| compound | symmetry | case | theory | remark | specific surface energy [J m-2] | experiment |
|---|---|---|---|---|---|---|
| L1₁-ordered PtCu | - | (10-10) surface, d_slab = 3.9 Å | GGA-PBE | - | 1.7 | - |
| Na2MnCl4 | No. 55 | (0 1 0) surface, d_slab = 12.0 Å | revPBE | doubtful: it includes the strain energy of another functional's geometry | 0.2 | - |
| ScInN2 | No. 166 | (10-10) surface, d_slab = 5.6 Å | PET-OMAD-S (machine-learned potential) | - | 2.6 | - |
| SnSi3CGe3 | No. 8 | (0 1 0) surface, d_slab = 5.8 Å | GGA-PBEsol | - | 1.1 | - |
| zinc-blende InSb | - | (1 1 0) surface, d_slab = 4.7 Å | PBE+D3 | - | 0.5 | - |
| WC-type NbN | - | (11-20) surface, d_slab = 8.9 Å | GGA-PBEsol | doubtful: it includes the strain energy of another functional's geometry | 3.2 | - |
| CoAuSi2 | No. 31 | (1 0 0) surface, d_slab = 3.5 Å | r²SCAN | - | 1.3 | - |
| wurtzite InN | P63mc | (10-10) surface, 6.1 Å film | GGA-PBEsol | - | 1.3 | - |
| RhCo | No. 187 | (11-20) surface, d_slab = 5.2 Å | PET-OMat-S (machine-learned potential) | - | 2.4 | - |
| CuPt-ordered Ga2PAs | R3m | (11-20) surface, 6.0 Å film | GGA-PBE | - | 0.7 | - |
| M'-YTaO4 | P2/c | (010) surface, 10.8 Å film | DFT-LDA | doubtful: it includes the strain energy of another functional's geometry | 1.1 | - |
| CoNi | R-3m | (10-10) surface, 5.6 Å film | WC | doubtful: it includes the strain energy of another functional's geometry | 2.8 | - |
| Cs2SnI6 | No. 225 | (1 1 1) surface, d_slab = 20.9 Å | PET-MAD-S 1.6 (machine-learned potential) | - | 0.1 | - |
| Zr4CN3 | C2/m | (010) surface, 4.9 Å film | SevenNet-0 (machine-learned potential) | - | 2.5 | - |
| monoclinic ZrO2 | - | (0 1 0) surface, d_slab = 10.4 Å | GGA-PBEsol | - | 2.5 | ZrO2 (monoclinic, P21/c): mean surface energy = 1.9 J/m² (surface enthalpy, derived from calorimetric data) |
| IrAgTe4 | No. 14 | (0 1 0) surface, d_slab = 13.2 Å | GGA-PBEsol | - | 0.5 | - |
| WTiO4 | No. 51 | (1 0 0) surface, d_slab = 7.9 Å | GGA-PBEsol | - | 1.1 | - |
| α-ScHO2 | - | (0 1 0) surface, d_slab = 4.9 Å | MACE-MPA-0+D3(BJ) (machine-learned potential) | - | 1.8 | - |
| Pb2SSe | No. 166 | (11-20) surface, d_slab = 6.5 Å | GGA-PBE | - | 0.5 | - |
| Zr2Ti3N5 | C2/m | (001) surface, 19.5 Å film | GGA-PBEsol | - | 2.2 | - |
| SnSiC2 | No. 186 | (11-20) surface, d_slab = 8.4 Å | GGA-PBEsol | doubtful: it includes the strain energy of another functional's geometry | 1.9 | - |
| LiBiO3 | No. 167 | (11-20) surface, d_slab = 10.9 Å | GGA-PBE | - | 1.0 | - |
| TaWO4 | Cmmm | (010) surface, 10.7 Å film | GGA-PBE | - | 1.4 | - |
| MnVO4 | Cmmm | (100) surface, 12.6 Å film | DFT-LDA | doubtful: it includes the strain energy of another functional's geometry | 1.2 | - |
| PtCuAl4 | I422 | (100) surface, 9.1 Å film | GGA-PBE | doubtful: it includes the strain energy of another functional's geometry | 1.5 | - |
| RuCuAl4 | P4/nmm | (100) surface, 6.2 Å film | r2SCAN+SOC | doubtful: it includes the strain energy of another functional's geometry | 1.5 | - |
| Au | Fm-3m | (111) surface, 21.6 Å film | EAM (force field) | - | 0.8 | Au (Fm-3m): mean surface energy = 1.35 J/m² |
| Sn2SSe | No. 31 | (1 0 0) surface, d_slab = 8.2 Å | GGA-PBE | - | 0.3 | - |
| NbW2 | Cmmm | (010) surface, 4.5 Å film | RPBE | doubtful: it includes the strain energy of another functional's geometry | 2.7 | - |
| Cu3Sn | P63/mmc | (0001) surface, 6.5 Å film | LDA (VWN) | doubtful: it includes the strain energy of another functional's geometry | 1.4 | - |
| Hf5C2N3 | R-3m | (100) surface, 11.1 Å film | PET-OMAD-S (machine-learned potential) | - | 3.7 | - |
| TiCrO4 | Cmmm | (010) surface, 13.0 Å film | GGA-PBE | - | 0.4 | - |